Simulation summary

HfZrO₄ (HZO) (Pc, #7), pair made of a substitutional Ta impurity at the Hf site and a substitutional F impurity at the O site, alloy with ordered site occupancies, energetically preferred defect structure taken separately for each charge / HSE06 (remark: the pair may not be bound; not checked against measurements) / change in charged-state formation energy at EF = VBM, q = +2, hydrostatic ΔV/V = -1.5% -27 meV / change in charged-state formation energy at EF = VBM, q = +2, hydrostatic ΔV/V = +1.5% 8 meV / strain-induced shift in formation energy under -2% in-plane biaxial strain on (001), q = +2, EF = E_VBM -22 meV / strain-induced shift in formation energy under +2% in-plane biaxial strain on (001), q = +2, EF = E_VBM -65 meV / formation energy relative to the unstrained crystal at -1% strain under [100] uniaxial stress, charge +2, Fermi energy at the valence band edge 56 meV / formation energy relative to the unstrained crystal at +1% strain under [100] uniaxial stress, charge +2, Fermi energy at the valence band edge -60 meV
theta-aluminum oxide (C2/m, #12), pair made of an O monovacancy and a substitutional Mg impurity at the Al site, most stable geometry for each charge state / HSE06 (remark: not checked against measurements) / change in charged-state formation energy at EF = VBM, q = +1, hydrostatic ΔV/V = -1.5% 94 meV / change in charged-state formation energy at EF = VBM, q = +1, hydrostatic ΔV/V = +1.5% -104 meV / strain-induced shift in formation energy under -2% in-plane biaxial strain on (001), q = +1, EF = E_VBM -21 meV / strain-induced shift in formation energy under +2% in-plane biaxial strain on (001), q = +1, EF = E_VBM -87 meV / formation energy relative to the unstrained crystal at -1% strain under [100] uniaxial stress, charge +1, Fermi energy at the valence band edge -8 meV / formation energy relative to the unstrained crystal at +1% strain under [100] uniaxial stress, charge +1, Fermi energy at the valence band edge -2 meV
MgO (magnesia), pair made of a substitutional Ga impurity at the Mg site and a substitutional Ga impurity at the Mg site, most stable geometry for each charge state / HSE06 (remark: the pair may not be bound; not checked against measurements) / change in charged-state formation energy at EF = VBM, q = -2, hydrostatic ΔV/V = -1.5% 468 meV / change in charged-state formation energy at EF = VBM, q = -2, hydrostatic ΔV/V = +1.5% -457 meV / formation energy shift for q = -2 at EF = EV under -2% in-plane biaxial strain on (001), energetically preferred orientation 705 meV / formation energy shift for q = -2 at EF = EV under +2% in-plane biaxial strain on (001), energetically preferred orientation -892 meV / strain-induced shift in formation energy for the lowest-energy defect orientation, uniaxial stress along [110], -1% strain, q = -2, EF = E_VBM 91 meV / strain-induced shift in formation energy for the lowest-energy defect orientation, uniaxial stress along [110], +1% strain, q = -2, EF = E_VBM -343 meV
monoclinic hafnia, pair made of the F interstitial and a substitutional Nb impurity at the Hf site, most stable geometry for each charge state / HSE06 (remark: the supercell may bias an open shell's anisotropy; not checked against measurements) / change in charged-state formation energy at EF = VBM, q = -1, hydrostatic ΔV/V = -1.5% 39 meV / change in charged-state formation energy at EF = VBM, q = -1, hydrostatic ΔV/V = +1.5% -16 meV / strain-induced shift in formation energy under -2% in-plane biaxial strain on (001), q = -1, EF = E_VBM -8 meV / formation energy relative to the unstrained crystal at -1% strain under [100] uniaxial stress, charge -1, Fermi energy at the valence band edge 3 meV / formation energy relative to the unstrained crystal at +1% strain under [100] uniaxial stress, charge -1, Fermi energy at the valence band edge -16 meV
HfSiO₄ (hafnium orthosilicate) (I4₁/amd, #141), pair made of a substitutional N impurity at the O site and a substitutional B impurity at the Si site, most stable geometry for each charge state / HSE06 (remark: the supercell may bias an open shell's anisotropy; not checked against measurements) / change in charged-state formation energy at EF = VBM, q = -1, hydrostatic ΔV/V = -1.5% -93 meV / change in charged-state formation energy at EF = VBM, q = -1, hydrostatic ΔV/V = +1.5% 83 meV / strain-induced shift in formation energy under -2% in-plane biaxial strain on (001), q = -1, EF = E_VBM -119 meV / strain-induced shift in formation energy under +2% in-plane biaxial strain on (001), q = -1, EF = E_VBM 42 meV / strain-induced shift in formation energy for the lowest-energy defect orientation, uniaxial stress along [100], -1% strain, q = -1, EF = E_VBM -47 meV / strain-induced shift in formation energy for the lowest-energy defect orientation, uniaxial stress along [100], +1% strain, q = -1, EF = E_VBM -7 meV
low quartz (silicon dioxide), pair made of a substitutional Mg impurity at the Si site and a substitutional B impurity at the Si site, most stable geometry for each charge state / HSE06 (remark: the supercell may bias an open shell's anisotropy; not checked against measurements) / change in charged-state formation energy at EF = VBM, q = -2, hydrostatic ΔV/V = -1.5% 20 meV / change in charged-state formation energy at EF = VBM, q = -2, hydrostatic ΔV/V = +1.5% -25 meV / strain-induced shift in formation energy under -2% in-plane biaxial strain on (001), q = -2, EF = E_VBM 60 meV / strain-induced shift in formation energy under +2% in-plane biaxial strain on (001), q = -2, EF = E_VBM -122 meV / strain-induced shift in formation energy for the lowest-energy defect orientation, uniaxial stress along [100], -1% strain, q = -2, EF = E_VBM -25 meV / strain-induced shift in formation energy for the lowest-energy defect orientation, uniaxial stress along [100], +1% strain, q = -2, EF = E_VBM -78 meV
ZnO (zinc(II) oxide), pair made of a substitutional Li impurity at the Zn site and a substitutional In impurity at the Zn site, most stable geometry for each charge state / HSE06 (remark: not checked against measurements) / formation energy relative to the unstrained crystal at -1.5% hydrostatic volume strain, defect charge 0 43 meV / formation energy relative to the unstrained crystal at +1.5% hydrostatic volume strain, defect charge 0 -49 meV / strain-induced shift in formation energy under -2% in-plane biaxial strain on (001), charge state q = 0 98 meV / strain-induced shift in formation energy under +2% in-plane biaxial strain on (001), charge state q = 0 -143 meV / formation enthalpy change of the defect in charge state 0 with uniaxial loading along [100] to -1% strain, preferred orientation 14 meV / formation enthalpy change of the defect in charge state 0 with uniaxial loading along [100] to +1% strain, preferred orientation -19 meV
cuprite copper(I) oxide, pair made of an O monovacancy and a substitutional Zn impurity at the Cu site, most stable geometry for each charge state / HSE06 (remark: the supercell may bias an open shell's anisotropy; not checked against measurements) / formation energy relative to the unstrained crystal at -1.5% hydrostatic volume strain, defect charge 0 -156 meV / formation energy relative to the unstrained crystal at +1.5% hydrostatic volume strain, defect charge 0 140 meV / ΔEf at -2% biaxial strain in the (001) plane, lowest-energy defect orientation, q = 0 -61 meV / ΔEf at +2% biaxial strain in the (001) plane, lowest-energy defect orientation, q = 0 54 meV / formation enthalpy change of the defect in charge state 0 with uniaxial loading along [110] to -1% strain, preferred orientation -14 meV / formation enthalpy change of the defect in charge state 0 with uniaxial loading along [110] to +1% strain, preferred orientation 5 meV
C-type yttria, pair made of an O monovacancy and a substitutional Ge impurity at the Y site, most stable geometry for each charge state / HSE06 (remark: not checked against measurements) / change in charged-state formation energy at EF = VBM, q = -1, hydrostatic ΔV/V = -1.5% 28 meV / change in charged-state formation energy at EF = VBM, q = -1, hydrostatic ΔV/V = +1.5% -42 meV / formation energy shift for q = -1 at EF = EV under -2% in-plane biaxial strain on (001), energetically preferred orientation -47 meV / formation energy shift for q = -1 at EF = EV under +2% in-plane biaxial strain on (001), energetically preferred orientation -166 meV / strain-induced shift in formation energy for the lowest-energy defect orientation, uniaxial stress along [110], -1% strain, q = -1, EF = E_VBM -56 meV / strain-induced shift in formation energy for the lowest-energy defect orientation, uniaxial stress along [110], +1% strain, q = -1, EF = E_VBM -70 meV
zinc-blende ZnSe (F-43m), vacancy of Zn, in its lowest form at each charge / HSE06 (remark: not checked against measurements) / change in charged-state formation energy at EF = VBM, q = -1, hydrostatic ΔV/V = -1.5% -67 meV
AlN (aluminum nitride), pair made of a substitutional Ti impurity at the Al site and a substitutional Ca impurity at the Al site, most stable geometry for each charge state / HSE06 (remark: not checked against measurements) / change in charged-state formation energy at EF = VBM, q = -1, hydrostatic ΔV/V = -1.5% 348 meV / change in charged-state formation energy at EF = VBM, q = -1, hydrostatic ΔV/V = +1.5% -343 meV / strain-induced shift in formation energy under -2% in-plane biaxial strain on (001), q = -1, EF = E_VBM 1017 meV / strain-induced shift in formation energy under +2% in-plane biaxial strain on (001), q = -1, EF = E_VBM -1086 meV / strain-induced shift in formation energy for the lowest-energy defect orientation, uniaxial stress along [100], -1% strain, q = -1, EF = E_VBM 186 meV / strain-induced shift in formation energy for the lowest-energy defect orientation, uniaxial stress along [100], +1% strain, q = -1, EF = E_VBM -198 meV
beta-gallium(III) oxide, pair made of a substitutional Fe impurity at the Ga site and a substitutional Be impurity at the Ga site, most stable geometry for each charge state / HSE06 (remark: the supercell may bias an open shell's anisotropy; not checked against measurements) / formation energy relative to the unstrained crystal at -1.5% hydrostatic volume strain, defect charge 0 -111 meV / formation energy relative to the unstrained crystal at +1.5% hydrostatic volume strain, defect charge 0 100 meV / strain-induced shift in formation energy under -2% in-plane biaxial strain on (001), charge state q = 0 -396 meV / strain-induced shift in formation energy under +2% in-plane biaxial strain on (001), charge state q = 0 367 meV / ΔEf (q = 0) at -1% strain under uniaxial stress along [100] -30 meV / ΔEf (q = 0) at +1% strain under uniaxial stress along [100] 23 meV
cubic diamond (carbon), S-vacancy complex, most stable geometry for each charge state / HSE06 / change in charged-state formation energy at EF = VBM, q = -1, hydrostatic ΔV/V = -1.5% 114 meV / change in charged-state formation energy at EF = VBM, q = -1, hydrostatic ΔV/V = +1.5% -120 meV / formation energy shift for q = -1 at EF = EV under -2% in-plane biaxial strain on (001), energetically preferred orientation 85 meV / formation energy shift for q = -1 at EF = EV under +2% in-plane biaxial strain on (001), energetically preferred orientation -572 meV / strain-induced shift in formation energy for the lowest-energy defect orientation, uniaxial stress along [110], -1% strain, q = -1, EF = E_VBM -117 meV / strain-induced shift in formation energy for the lowest-energy defect orientation, uniaxial stress along [110], +1% strain, q = -1, EF = E_VBM -263 meV
4H-silicon carbide, pair made of the O interstitial and a substitutional Sc impurity at the Si site, most stable geometry for each charge state / HSE06 (remark: not checked against measurements) / change in charged-state formation energy at EF = VBM, q = -1, hydrostatic ΔV/V = -1.5% 418 meV / change in charged-state formation energy at EF = VBM, q = -1, hydrostatic ΔV/V = +1.5% -409 meV / strain-induced shift in formation energy under -2% in-plane biaxial strain on (001), q = -1, EF = E_VBM 1302 meV / strain-induced shift in formation energy under +2% in-plane biaxial strain on (001), q = -1, EF = E_VBM -1420 meV / strain-induced shift in formation energy for the lowest-energy defect orientation, uniaxial stress along [100], -1% strain, q = -1, EF = E_VBM 73 meV / strain-induced shift in formation energy for the lowest-energy defect orientation, uniaxial stress along [100], +1% strain, q = -1, EF = E_VBM -368 meV